monoclinic Nb<sub>2</sub>BaRb<sub>2</sub>O<sub>7</sub> (space group C2/m) / r2SCAN / average Bader charge of Rb: 0.85 e / average Bader charge of Ba: 1.59 e / average Bader charge of Nb: 2.82 e / average Bader charge of O: -1.28 e